DFT results

crystal & space group & theory & result \\
\hline
orthorhombic ZrPdBa2Se5 & Cmc2_1 & r²SCAN+rVV10 & centre of gravity of the occupied Se 4p states with respect to the Fermi energy -2.45 eV \\
rhombohedral Ge3Te4 & R-3m & r²SCAN+rVV10 & centre of gravity of the occupied Te 5p states with respect to the Fermi energy -2.82 eV \\
ThNi2P2 & Pnma & r²SCAN & centre of gravity of the occupied P 3p states with respect to the Fermi energy -4.27 eV \\
rhombohedral Cr4InCuS8 & R3m & r²SCAN & centre of gravity of the occupied Cr 3d states with respect to the Fermi energy -2.44 eV; occupation n_3p per S atom 4.7; centre of gravity of the occupied S 3p states with respect to the Fermi energy -3.42 eV \\
rhombohedral Y8Sb3AsTe4 & R-3m & r²SCAN+rVV10 & centre of gravity of the occupied As 4s states with respect to the Fermi energy -11.46 eV; occupation n_4p per As atom 4.0; centre of gravity of the occupied As 4p states with respect to the Fermi energy -3.36 eV; occupation n_5s per Te atom 1.6; centre of gravity of the occupied Te 5s states with respect to the Fermi energy -12.66 eV; occupation n_5p per Te atom 4.6 \\
tetragonal NiLaP & I4_1md & r²SCAN & centre of gravity of the occupied P 3p states with respect to the Fermi energy -3.49 eV \\
hexagonal Bi5MnPr3 & P6_3/mcm & r²SCAN+rVV10 & centre of gravity of the occupied Bi 6p states with respect to the Fermi energy -2.40 eV \\
rhombohedral Sn4MgTe5 & R-3m & r²SCAN+rVV10 & centre of gravity of the occupied Te 5p states with respect to the Fermi energy -3.41 eV \\
Tl3Mn2CrSe6 & C2/m & r²SCAN & centre of gravity of the occupied Cr 3d states with respect to the Fermi energy -2.34 eV; occupation n_4p per Se atom 4.7; centre of gravity of the occupied Se 4p states with respect to the Fermi energy -2.94 eV \\
LuFe5P3 & Pnma & r²SCAN & centre of gravity of the occupied P 3p states with respect to the Fermi energy -5.28 eV \\
Cu2InS3 & Fdd2 & r²SCAN & centre of gravity of the occupied S 3p states with respect to the Fermi energy -3.64 eV \\
trigonal InAgNaCl6 & P312 & r²SCAN+rVV10 & centre of gravity of the occupied Cl 3p states with respect to the Fermi energy -2.35 eV \\
monoclinic Y4GePS2 & P2/m & r²SCAN & centre of gravity of the occupied P 3p states with respect to the Fermi energy -3.19 eV; occupation n_3p per S atom 4.7; centre of gravity of the occupied S 3p states with respect to the Fermi energy -4.96 eV \\
monoclinic La4As2PS & P2/m & r²SCAN+rVV10 & centre of gravity of the occupied As 4p states with respect to the Fermi energy -2.31 eV; occupation n_3p per P atom 3.8; centre of gravity of the occupied P 3p states with respect to the Fermi energy -2.44 eV; occupation n_3p per S atom 4.6; centre of gravity of the occupied S 3p states with respect to the Fermi energy -4.27 eV \\
triclinic Np2RbCl8 & P-1 & r²SCAN+U & centre of gravity of the occupied Cl 3p states with respect to the Fermi energy -2.71 eV \\
monoclinic Bi3In2Sr2 & C2/m & r²SCAN+rVV10 & centre of gravity of the occupied Bi 6p states with respect to the Fermi energy -2.39 eV \\
rhombohedral U3AgK4S8 & R-3m & r²SCAN+rVV10 & centre of gravity of the occupied U 5f states with respect to the Fermi energy -0.95 eV; occupation n_3p per S atom 4.7; centre of gravity of the occupied S 3p states with respect to the Fermi energy -3.39 eV \\
orthorhombic SnCdSbAs & I2_12_12_1 & r²SCAN+rVV10 & centre of gravity of the occupied As 4p states with respect to the Fermi energy -2.79 eV \\
orthorhombic AlCu2BaSe4 & I222 & r²SCAN+rVV10 & centre of gravity of the occupied Se 4p states with respect to the Fermi energy -2.29 eV \\
orthorhombic Sn2MnS4 & Cmmm & r²SCAN & centre of gravity of the occupied S 3p states with respect to the Fermi energy -3.29 eV \\
monoclinic La6GeP2S3 & C2/m & r²SCAN+rVV10 & centre of gravity of the occupied Ge 4p states with respect to the Fermi energy -1.23 eV; occupation n_3p per P atom 3.8; centre of gravity of the occupied P 3p states with respect to the Fermi energy -2.49 eV; occupation n_3p per S atom 4.6; centre of gravity of the occupied S 3p states with respect to the Fermi energy -4.26 eV \\
monoclinic La6As3P2Te & C2/m & r²SCAN+rVV10 & centre of gravity of the occupied As 4p states with respect to the Fermi energy -2.19 eV; occupation n_3p per P atom 3.9; centre of gravity of the occupied P 3p states with respect to the Fermi energy -2.23 eV; occupation n_5s per Te atom 1.5; centre of gravity of the occupied Te 5s states with respect to the Fermi energy -11.82 eV; occupation n_5p per Te atom 4.4 \\
Th6AsP2S3 & C2/m & r²SCAN & centre of gravity of the occupied As 4p states with respect to the Fermi energy -3.26 eV; occupation n_3p per P atom 3.6; centre of gravity of the occupied P 3p states with respect to the Fermi energy -3.37 eV; occupation n_3p per S atom 4.3; centre of gravity of the occupied S 3p states with respect to the Fermi energy -5.25 eV \\
tetragonal Hf2SiAs3 & P-4m2 & r²SCAN & centre of gravity of the occupied As 4p states with respect to the Fermi energy -3.37 eV \\
monoclinic BiBa2Te4 & C2/m & r²SCAN+rVV10 & centre of gravity of the occupied Te 5s states with respect to the Fermi energy -10.30 eV; occupation n_5p per Te atom 4.8; centre of gravity of the occupied Te 5p states with respect to the Fermi energy -1.83 eV \\
NpTe & Pm-3m & r²SCAN+rVV10 & centre of gravity of the occupied Te 5p states with respect to the Fermi energy -3.75 eV \\
monoclinic Y6Sb3As2Se & C2/m & r²SCAN+rVV10 & centre of gravity of the occupied As 4s states with respect to the Fermi energy -11.10 eV; occupation n_4p per As atom 4.0; centre of gravity of the occupied As 4p states with respect to the Fermi energy -3.01 eV; occupation n_4p per Se atom 4.7; centre of gravity of the occupied Se 4p states with respect to the Fermi energy -4.70 eV \\
orthorhombic La6SbP4 & Cmcm & r²SCAN+rVV10 & centre of gravity of the occupied Sb 5p states with respect to the Fermi energy -2.40 eV; occupation n_3p per P atom 3.8; centre of gravity of the occupied P 3p states with respect to the Fermi energy -2.47 eV \\
monoclinic ordered Y3GeTe0.5S1.5 & C2/m & r²SCAN & centre of gravity of the occupied Te 5s states with respect to the Fermi energy -12.63 eV; occupation n_5p per Te atom 4.5; centre of gravity of the occupied Te 5p states with respect to the Fermi energy -4.21 eV; occupation n_3p per S atom 4.7; centre of gravity of the occupied S 3p states with respect to the Fermi energy -4.99 eV \\
monoclinic IrTl2Br2Cl4 & C2/m & r²SCAN+rVV10 & centre of gravity of the occupied Br 4p states with respect to the Fermi energy -2.37 eV; occupation n_3p per Cl atom 5.3; centre of gravity of the occupied Cl 3p states with respect to the Fermi energy -2.80 eV \\
monoclinic ordered Sn3AsTe0.5S1.5 & C2/m & r²SCAN+rVV10 & centre of gravity of the occupied As 4p states with respect to the Fermi energy -3.15 eV; occupation n_5s per Te atom 1.8; centre of gravity of the occupied Te 5s states with respect to the Fermi energy -11.48 eV; occupation n_5p per Te atom 4.3; centre of gravity of the occupied Te 5p states with respect to the Fermi energy -2.97 eV; occupation n_3p per S atom 4.6 \\
tetragonal La3AsP2 & I4/mmm & r²SCAN+rVV10 & centre of gravity of the occupied As 4p states with respect to the Fermi energy -1.52 eV; occupation n_3p per P atom 4.0; centre of gravity of the occupied P 3p states with respect to the Fermi energy -1.53 eV \\